First-principles data

According to r2SCAN meta-GGA, Pd on Si's site in NiSi [Pnma] (remark: not checked against measurements) has a formation energy relative to that of Pd's most stable site (extreme Ni-rich limit, where a native defect costs no energy) of 0.00 eV, a formation energy relative to that of Pd's most stable site (extreme Si-rich limit, where a native defect costs no energy) of 3.86 eV and a formation energy relative to that of Pd's most stable site (chemical potentials midway between their two extremes) of 1.76 eV.